When ordered ZrS<sub>1.25</sub>Te<sub>0.75</sub> (Pm) is calculated with r2SCAN+D3(BJ), the ΔE<sub>f</sub> is -1.55 eV per atom.
We ran DFT (r2SCAN) on CdCu₂S₃SeTi (P1, no. 1) and found that its ΔE<sub>f</sub> is -0.82 eV per atom.
We ran MACE-MPA-0 (machine-learned potential) on ZrHfSiGe (Pmmm) and found that its ΔE<sub>f</sub> is -0.52 eV per atom.
When Al<sub>5</sub>AgNi<sub>2</sub> (P2) is calculated with SevenNet-l3i5 (machine-learned potential), the ΔE<sub>f</sub> is -0.25 eV per atom.
When BiIrTe (Pmn2<sub>1</sub>) is calculated with DFT-PBEsol, the ΔE<sub>f</sub> is -0.23 eV per atom.
When GaCu<sub>2</sub>AgTe<sub>4</sub> (I-42m) is calculated with DFT-PBEsol, the ΔE<sub>f</sub> is -0.11 eV per atom.
When Sn<sub>4</sub>AgAu<sub>2</sub> (R-3m) is calculated with r2SCAN+SOC, the ΔE<sub>f</sub> is -0.05 eV per atom.
When CrTi2MoN4 (R3m) is calculated with MACE-MPA-0 (machine-learned potential), the ΔE<sub>f</sub> is -1.05 eV per atom.
When Sr2CrTaO6 (P4/mbm) (spins ferromagnetic) is calculated with DFT-PBEsol, the ΔE<sub>f</sub> is -2.88 eV per atom.
When C6H8F4Hg2N2 (P-1) is calculated with r2SCAN+D4, the ΔE<sub>f</sub> is -0.52 eV per atom.
We ran GAM on InScO<sub>3</sub> (P2/m) and found that its ΔE<sub>f</sub> is -2.03 eV per atom.
When Pt<sub>2</sub>V<sub>2</sub>TiTa<sub>3</sub> (I4mm) is calculated with DFT (r2SCAN), the ΔE<sub>f</sub> is -0.42 eV per atom.
We ran SCAN on Al<sub>3</sub>Pd<sub>4</sub>Hf (R-3m) (remark: doubtful: it includes the strain energy of another functional's geometry) and found that its ΔE<sub>f</sub> is -0.95 eV per atom.
We ran LDA+SOC on Sr2Pd3CuBi4 (P-4m2) (remark: doubtful: it includes the strain energy of another functional's geometry) and found that its ΔE<sub>f</sub> is -0.48 eV per atom.
We ran DFT (r2SCAN) on ZrTi<sub>2</sub>SiGe<sub>5</sub> (C2) and found that its ΔE<sub>f</sub> is -0.41 eV per atom.
When Fe<sub>3</sub>Cu<sub>3</sub>Co<sub>2</sub> (Pm) is calculated with PET-OMat-S (machine-learned potential), the ΔE<sub>f</sub> is 0.11 eV per atom.
We ran PET-OMat-S (machine-learned potential) on Pd<sub>6</sub>MnMg (I4mm) and found that its ΔE<sub>f</sub> is -0.36 eV per atom.
When Zr4TiC4 (I4/m) is calculated with WC (remark: doubtful: it includes the strain energy of another functional's geometry), the ΔE<sub>f</sub> is -0.85 eV per atom.
When CoMnC<sub>2</sub> (Pm) is calculated with MS-B86bl, the ΔE<sub>f</sub> is 0.49 eV per atom.
We ran MACE-MPA-0 (machine-learned potential) on LiRu<sub>2</sub>Mn (Fm-3m) (remark: not the ground state) and found that its ΔE<sub>f</sub> is 0.12 eV per atom.
When Cu<sub>3</sub>NbTi<sub>3</sub> (R3m) is calculated with SevenNet-0 (machine-learned potential), the ΔE<sub>f</sub> is 0.03 eV per atom.
When SnHgSeTe (Amm2) is calculated with hybrid DFT (HSE06) (remark: doubtful: it includes the strain energy of another functional's geometry), the ΔE<sub>f</sub> is -0.13 eV per atom.
When CrCsSb<sub>2</sub>S<sub>7</sub> (C2) is calculated with hybrid DFT (HSE06), the ΔE<sub>f</sub> is -0.52 eV per atom.
We ran DFT (LDA) on AgS<sub>2</sub>O<sub>5</sub> (C2/c) (remark: doubtful: it includes the strain energy of another functional's geometry) and found that its ΔE<sub>f</sub> is -1.11 eV per atom.